Computed values

DFT-LDA run on orthorhombic MgPtPdAg (space group #47), neutral Ag antisite on the Pt site, periodic cell with 32 atoms finished: DOS near E_F (about ±0.4 eV) = 0.375 states/eV per atom
hybrid DFT (HSE06) run on keatite (SiO2), neutral vacant Si site (site 2 of 2), 36-atom host supercell, Si-rich regime finished: E_f = 16.62 eV
DFT (PBEsol) run on (001) tetragonal TaPt8 surface (space group #139), slab thickness = 3.9 Å finished: DOS near E_F (about ±0.2 eV) = 1.090 states/eV per atom
hybrid DFT (HSE06) run on monoclinic Ga2Al6N5P3 (space group #8), Sn-on-P substitution (site 1 of 3), 1 of 9 replaced finished: DOS near E_F (about ±0.4 eV) = 0.084 states/eV per atom
hybrid DFT (HSE06) run on BaNiO2, (100) film, about 14 Å thick, with Se for the outermost O finished: net spin moment = 0.00 μB per atom
DFT (PBEsol) run on rhombohedral CdZn6Se7 (space group #160), neutral Cd antisite on the Zn site (site 3 of 6), 42-atom supercell, elemental reference states finished: E_f = 0.26 eV
MACE-MPA-0 (machine-learned potential) run on tetragonal GeO2, Br-on-O substitution, 1 of 16 replaced finished: substitution energy = 4.98 eV
HSEsol run on (001) CrB-type MnB surface, slab thickness = 13.2 Å finished: net spin moment = 1.34 μB per atom